Computed values

- IrAg2Zn8 in No. 71: PET-MAD-S 1.6 (machine-learned potential) Voigt–Reuss–Hill shear modulus 25.13 GPa, Hill Young's modulus EH 69.87 GPa, Poisson's ratio (Hill) 0.390, longitudinal wave speed cL in a polycrystal 3.825 km s⁻¹, transverse elastic wave velocity in the polycrystal 1.625 km s⁻¹, elastic-constant Debye temperature TD 222.9 K
- CoPdNi3 in No. 8: EAM (force field) bulk modulus 162 GPa